First-principles data

When Ga on Al's site next to Ga on Al's site in theta-Al2O3 [C2/m] is calculated with DFT-r2SCAN, the binding energy Eb for Ga_Al^0 + Ga_Al^0 ⇌ (Ga_Al–Ga_Al)^0 (> 0 is attractive) is 0.00 eV.
We ran DFT-r2SCAN on a configurationally random alloy of TiB0.5Si0.5 [No. 62] and found that its average Si–Si nearest-neighbor distance is 2.29 Å, its average Si–B bond length is 2.09 Å and its average B–B nearest-neighbor distance is 1.84 Å.
We ran r2SCAN with HSE06 band edges on a K_Ba center in Ruddlesden–Popper Ba3O7Sn2 (site 4e at 0 0 0.19) (remark: further charges may be stable) and found that its emission bandwidth at room temperature for electron capture by a center of charge 0 is 0.55 eV.
When the (01-12) surface plane of Ba4BiO6 [No. 167] (terminated by a half-occupied layer of Bi, with O beneath) is calculated with DFT-r2SCAN, the mean tensile surface stress (τ11 + τ22)/2 is 1.1 N/m.
When the Mg_Si–V_Si complex in 4H-carborundum is calculated with DFT-HSE06 (remark: Mg_Si–v_Si(-4) may not be converged; Mg_Si–v_Si can rearrange into a lower defect; another spin is within 0.1 eV), the total magnetization for charge state q = -4 is 2 μ_B.
When a V_Te center in hexagonal gallium monotelluride is calculated with r2SCAN+rVV10 with HSE06 band edges, the zero-phonon line for electron capture in charge state 0 is 0.45 eV, the Franck–Condon relaxation energy on electron trapping by the 0 charge state is 0.33 eV, the average phonon energy ⟨ħω⟩ for electron trapping at a defect of charge 0 is 12 meV, the lower bound on the Huang–Rhys factor S for electron capture in charge state 0 is 28.7 and the classical barrier height Eb for radiationless electron capture at defect charge 0 is 0.01 eV.
We ran r2SCAN with HSE06 band edges on a B_Si center in Al4C4Si [No. 186] (remark: further charges may be stable) and found that its (-1/0) acceptor level above the valence band is 0.47 eV and its (-1/0) acceptor level below the conduction band is 1.46 eV.
We ran DD-RSH-CAM on a Cr_Er center in ErNaO2 [No. 15] (site 4e at 0 0.31 0.25) (remark: 4f levels left out) and found that its (+1/+2) double donor level above the valence band is 0.68 eV, its (+1/+2) double donor level below the conduction band is 6.87 eV, its (0/+1) donor level above the valence band is 1.75 eV, its (0/+1) donor level below the conduction band is 5.80 eV, its (-1/0) acceptor level above the valence band is 5.13 eV and its (-1/0) acceptor level below the conduction band is 2.42 eV.
We ran DFT-HSE06 on the (100) surface of Na(H3PO4)(H2PO4) [P21/c] (ending in Na over O, from the bulk band edges) and found that its ionization potential (IP) is 8.59 eV.
When a dilute solid solution of cobalt in hexagonal tantalum diboride is calculated with DFT-r2SCAN (remark: it replaces B; with a chemical potential of -0.46 eV for the replaced atom), the impurity solution energy relative to its pure element is -0.96 eV.
We ran r2SCAN+rVV10 on Cl3I4Sb3Te [No. 156] and found that its E_f is -0.55 eV atom⁻¹.
We ran DFT-r2SCAN on the (01-12) surface plane of K8Na3Tl13 [No. 166] (terminated by a half-occupied layer of Na, with K beneath) and found that its outward shift δz of outer Na atoms with respect to mid-slab is 0.15 Å.
When the (100) surface plane of CoFeP [No. 62] (Fe-terminated, with Co beneath) is calculated with DFT-r2SCAN, the on-site magnetic moment μ of the outermost Fe atoms is 2.27 μ_B.
We ran DFT-r2SCAN on the (100) surface of HfCuSiAs [P4/nmm] (ending in HfCuSiAs over HfCuSiAs) and found that its outward shift δz of outer As atoms with respect to mid-slab is 0.24 Å, its outward shift δz of outer Cu atoms with respect to mid-slab is -0.14 Å, its outward shift δz of outer Hf atoms with respect to mid-slab is -0.25 Å and its outward shift δz of outer Si atoms with respect to mid-slab is -0.08 Å.
We ran r2SCAN with HSE06 band edges on a V_B center in B2O6TiZn [No. 14] and found that its (+2/+3) triple donor level above the valence band is 0.27 eV, its (+2/+3) triple donor level below the conduction band is 4.11 eV, its (+1/+2) double donor level above the valence band is 1.35 eV, its (+1/+2) double donor level below the conduction band is 3.03 eV, its (0/+1) donor level above the valence band is 1.56 eV and its (0/+1) donor level below the conduction band is 2.82 eV.
When a Li_Ca center in wollastonite (monocalcium silicate) [No. 2] (site 2i at 0.03 0.25 0.01) is calculated with r2SCAN with HSE06 band edges (remark: further charges may be stable), the unpaired-spin count for q = 0 is 1 and the unpaired-spin count for q = -1 is 0.00.
When the (210) surface plane of Ca6HfO8 [No. 225] (O-terminated, with Ca4O2 beneath, from the bulk band edges) is calculated with DFT-r2SCAN, the ionization potential (IP) is 4.71 eV.
When the (001) surface plane of CaReO4Cl·2H2O [No. 63] (O-terminated, with CaReO2Cl beneath, from the bulk band edges) is calculated with DFT-r2SCAN, the ionization potential (IP) is 7.45 eV.
We ran r2SCAN with HSE06 band edges on a Si_Al center in Al2La4O9 [No. 14] (site 4e at 0.15 0.19 0.62, in the growth that favours it most) (remark: further charges may be stable) and found that its formation energy with the Fermi level at midgap is -1.37 eV.
We ran DFT-HSE06 on N on O's site in Zn4P6ON12 [I-43m] (remark: further charges may be stable) and found that its (-1/0) acceptor level above the valence band is 0.75 eV and its (-1/0) acceptor level below the conduction band is 3.88 eV.
When a B_Si center in MgSiSr [No. 62] (in the growth that favours it most) is calculated with r2SCAN with HSE06 band edges, the defect formation energy at the valence band maximum (q = 0) is 2.29 eV and the defect formation energy at the valence band maximum (q = -1) is 2.30 eV.
We ran DFT-r2SCAN on the (10-10) surface of rhombohedral BaTiO3 [R3m] (ending in half a plane of O over BaTiO) and found that its surface energy γ̄ (mean of top and bottom surfaces) is 0.95 J m-2, its E_CBM − ESS (lowest unoccupied surface state) is 0.35 eV and its mean surface stress (fxx + fyy)/2 (tension positive) is 0.8 N/m.
When the (10-10) surface plane of lanthanum oxyselenide [No. 164] (terminated by a half-occupied layer of Se, with LaO beneath) is calculated with DFT-r2SCAN, the outward shift δz of outer Se atoms with respect to mid-slab is 0.07 Å.
When a configurationally random alloy of Sr4Hf1.429Ti1.571O10 [No. 139] is calculated with DFT-r2SCAN, the E_f is -3.47 eV atom⁻¹.